ωB97M-V/C-PCM//B3LYP-D4 predicts that F⁻-promoted Si–Ge bond hydrolysis of the SiGe cluster model SiH₂(GeH₃)-GeH₃ in water (microsolvated by 3 extra waters, 1 mol/L etchant, associative route, not the most favorable path found) (remark: this method missed its lab check; rough, as a constrained structure stands in for a saddle; ωB97M-V's barriers for Ge and SiGe are far above those from measured etch rates) has a Gibbs free energy of activation ΔG‡ at 25 °C for the greatest climb from the reactants or any previously reached minimum of 82.5 kJ/mol. LAK on r2SCAN geometries predicts that an O atom (neighbours Ga at 1.82 Å (which has 4 O), Zn at 1.95 Å (4 O), Zn at 1.99 Å (4 O); 2.77 Å from the defect) at an O vacancy (charge +2; the missing O was bonded to 1 In, 2 Ga and 1 Zn; nearest metals Zn at 2.3 Å, In at 2.6 Å, Ga at 2.8 Å, Ga at 2.9 Å and Ga at 3.1 Å) in amorphous multicomponent oxide with In, Ga and Zn cations in a mole ratio of 1:3:6 (remark: such values missed their lab check; a learned potential made the glass; the sign means little, as η is near 1) has a ¹⁷O quadrupole coupling C_Q (eQV_zz/h) of -3.25 MHz and an asymmetry parameter η of the electric field gradient tensor of 0.90. HSE06 on r2SCAN geometries gives an O atom (bonded to 3 Ga; 3.07 Å from the defect) at an O vacancy (charge 0; the missing O was bonded to 3 Ga; nearest metals Ga at 1.4 Å, Ga at 1.6 Å, Ga at 2.3 Å, Zn at 3.2 Å and Ga at 3.3 Å) in amorphous Ga-Zn oxide (Ga:Zn = 2:1) (remark: such values missed their lab check; a learned potential made the glass) a ¹⁷O quadrupole coupling C_Q (eQV_zz/h) of 6.06 MHz. DFT-r2SCAN gives an O atom (neighbours Ga at 1.96 Å (which has 6 O), In at 2.10 Å (6 O), In at 2.14 Å (5 O); 2.59 Å from the defect) at interstitial H (charge -1; as H on metal; nearest metals In at 1.8 Å, In at 1.8 Å, Ga at 2.7 Å, Ga at 3.1 Å and In at 3.2 Å) in amorphous InGaZnO₄ (a-InGaZnO₄) (remark: not checked against measurements; a learned potential made the glass; usually not the lowest form at this charge; without the cell's charged background, about 0.2 eV higher per unit of positive charge; with the core hole its sign may differ) an initial-state O 1s core-level shift (CLS) from the mean O binding energy in the defect-free film of -0.88 eV and an initial-state contribution to the O 1s binding energy shift, referenced to the same atom with no defect present of -0.32 eV.